Computed values

Task: estimate the transition-state theory on r2SCAN+rVV10 result for the reaction O-H* + MoCl5 → O-MoCl4* + HCl at a full inhibitor layer of tris(dimethylamino)(methyl)silane (bound by SiMe(NMe2)3 + H* → SiC5H15N2* + C2H7N; 1.4 per nm²), less one molecule per cell, on OH-terminated amorphous SiO₂ (4.1 OH nm⁻²) (1.45 nm² cell, gas at 10 Pa) (remark: not checked against measurements; one patch of a glass that a learned potential made; the slab has a lower form; with estimated vibrations).
Answer: decadic logarithm of the rate constant for release of the gaseous product from the surface in s⁻¹ at 400 °C 12.5 and log10 of the reaction probability at 400 °C -1.7